DFT results

Calculations on the (101̄0) surface of CoF₃ (cobaltic fluoride) (space group R3̄c) (7.4 Å film) with PET-OMat-S (machine-learned potential) (remark: not the ground state) yield a surface energy of 0.3 J/m2.

With DFT-LDA, we obtain for the (11-20) surface of GaAlN2 (space group P3m1) (4.7 Å film) a surface energy of 2.4 J/m2.

With r2SCAN meta-GGA, we obtain for the (001) surface of Pt (platinum) (space group Fm3̄m) (4.0 Å film) (remark: doubtful: it includes the strain energy of another functional's geometry) a surface energy of 2.1 J/m2. Experiment gives Pt (Fm-3m) a mean surface energy of 2.28 J/m² (solid at melting point).

Calculations on the (001) scheelite-type rubidium pertechnetate surface (13.1 Å film) with MS2 (remark: doubtful: it includes the strain energy of another functional's geometry) yield a surface energy of 0.1 J/m2.

Calculations on the (010) CaLa₅ surface (space group C2/m) (3.8 Å film) with DFT (PBEsol) yield a surface energy of 1.1 J/m2.

Calculations on the (100) monoclinic gallium sesquioxide surface (11.9 Å film) with PBE+D3 (remark: doubtful: it includes the strain energy of another functional's geometry) yield a surface energy of 0.7 J/m2.

Calculations on the (112̄0) GaAl₄As₃Sb₂ surface (space group R3m) (6.2 Å film) with MACE-MPA-0 (machine-learned potential) yield a surface energy of 0.5 J/m2.

With rigid-ion Morse (force field), we obtain for the (100) GeTiO₄ surface (space group P4̄2₁m) (4.6 Å film) a surface energy of 1.9 J/m2.

Calculations on the (11-20) surface of RuPdSi4 (space group R-3m) (6.0 Å film) with DFT (PBE) yield a surface energy of 1.1 J/m2.

Calculations on the (101̄0) AgLiCl₂ surface (space group R3̄m) (5.4 Å film) with DFT (PBEsol) yield a surface energy of 0.2 J/m2.

Calculations on the (110) BeZnO₂ surface (space group I4̄2d) (9.1 Å film) with MACE-MPA-0 (machine-learned potential) yield a surface energy of 1.2 J/m2.

Calculations on the (100) surface of LaAlO3 (space group I4/mcm) (8.1 Å film) with PET-OMat-S (machine-learned potential) yield a surface energy of 1.1 J/m2.

Calculations on the (101) CuAl2-type chromium diantimonide surface (4.2 Å film) with DFT (PBEsol) yield a surface energy of 0.7 J/m2.

Calculations on the (010) Ta₂WCN₂ surface (space group Amm2) (13.2 Å film) with r2SCAN meta-GGA yield a surface energy of 3.6 J/m2.

With BLYP, we obtain for the (100) ScVAlAs surface (space group Pmn2₁) (5.6 Å film) (remark: doubtful: it includes the strain energy of another functional's geometry) a surface energy of 0.6 J/m2.

Calculations on the (112̄0) AgAl surface (space group P6̄m2) (10.4 Å film) with r2SCAN meta-GGA (remark: doubtful: it includes the strain energy of another functional's geometry) yield a surface energy of 0.9 J/m2.

Calculations on the (111) surface of W (wolfram) (space group Im3̄m) (4.6 Å film) with PET-OMAD-S (machine-learned potential) yield a surface energy of 3.9 J/m2. Experimentally, W (bcc, Im-3m) has a mean surface energy of 2.8 J/m².

Calculations on the (110) surface of CoCuAl (space group F-43m) (7.9 Å film) with DFT (PBE) (remark: doubtful: the cells may differ in a second way, such as a distortion that only some of them made, so their differences needn't come from the stated change) yield a surface energy of 0.9 J/m2.

With SevenNet-0 (machine-learned potential), we obtain for the (110) surface of TiVGe4 (space group F222) (6.5 Å film) a surface energy of 0.9 J/m2.

Calculations on the (100) Pt₂GeSi surface (space group Pmn2₁) (7.3 Å film) with PW91 (remark: doubtful: it includes the strain energy of another functional's geometry) yield a surface energy of 1.3 J/m2.

With r2SCAN meta-GGA, we obtain for the (001) Cu₂MnSn surface (space group Cmcm) (4.3 Å film) (remark: doubtful: it includes the strain energy of another functional's geometry) a surface energy of 0.9 J/m2.

Calculations on the (10-10) surface of wurtzite MgTe (space group P63mc) (15.8 Å film) with PBE+D3 (remark: doubtful: it includes the strain energy of another functional's geometry) yield a surface energy of 0.4 J/m2.

With DFT (PBEsol), we obtain for the (112̄0) ScGaN₂ surface (space group P3m1) (8.4 Å film) a surface energy of 1.5 J/m2.

With WC, we obtain for the (11-20) surface of AuPdSn2 (space group P-3m1) (8.4 Å film) (remark: doubtful: it includes the strain energy of another functional's geometry) a surface energy of 1.0 J/m2.